Simulation summary

With r2SCAN, we obtain for an H atom (of a hydroxyl; nearest O at 0.972 and 2.17 Å; its O has Zn at 2.04 Å (which has 5 O), Ga at 2.06 Å (5 O), Zn at 2.15 Å (6 O)) at interstitial H (charge -1; as a hydroxyl; nearest metals Zn at 2.5 Å, Zn at 2.6 Å, Ga at 2.7 Å, Zn at 2.8 Å and Ga at 3.2 Å) in InGaZnO4 quenched into the amorphous state at 3 K ps⁻¹ (remark: such values missed their lab check, which had only other elements; a learned potential made the glass; metals trap two of the electrons, and in HSE06 such forms are almost never as stable as charge +1; includes a lasting rearrangement of the glass) a quadrupole coupling C_Q of ²H of 0.275 MHz and a field-gradient asymmetry η of 0.05.
With LAK on r²SCAN geometries, we obtain for an H atom (of a hydroxyl; nearest O at 0.979 and 1.78 Å; its O has Zn at 1.96 Å (which has 4 O), In at 2.13 Å (5 O)) at interstitial H (charge +1; as a hydroxyl; nearest metals Zn at 2.3 Å, In at 2.5 Å, Zn at 2.6 Å, In at 2.7 Å and Zn at 3.2 Å) in In-Ga-Zn oxide (amorphous, 1:1:2 metal atomic ratio) (remark: such values missed their lab check, which had only other elements; a learned potential made the glass) a quadrupole coupling C_Q of ²H of 0.245 MHz and a field-gradient asymmetry η of 0.10.